Simulation summary

We ran r2SCAN+rVV10 on YIn3Se4 in R-3m and found that its ab-plane effective electron mass is 0.63 m₀ and its electron effective mass along c is 4.6 m₀.

We ran DFT (r2SCAN) on orthorhombic Al3CuSc2YGe2 in Amm2, no. 38 and found that its volume per atom is 18.0 Å³ per atom.